Calculated properties

1. gas-phase reaction In(OEt)3 + H2S → In(OEt)2(SH) + EtOH: PBE0-D3(BJ) (remark: not checked against measurements; the reactants first form a complex; the barrier from the reactants' complex may be much higher) HTS − ΣH(separated reactants) at 298 K, one step -52.1 kJ mol⁻¹, Eyring activation entropy of one step at 298 K and 1 bar, with separated reactants as reference -161 J/(mol K)
2. a-SiN:H with 20 at.% H (Si44N62H26 model), reaction Si-H + HBr → Si-Br + H2 of one molecule with one Si-H bond, one representative scissile bond of 1.47 Å, first coordination shells: 1 H and 3 N around the attacked Si, 1 Si around the leaving H: PBE0-D3(BJ) on r²SCAN+rVV10 geometries (remark: barely checked against measurements; the glass is a bond-switching model; probably about 0.2 eV too low, to judge by coupled cluster on molecules; the highest of 2 saddles) energy of the transition state with respect to the separated reactants (free molecule and glass) 1.22 eV, barrier height from the molecule's lowest-energy configuration adjacent to the bond 0.87 eV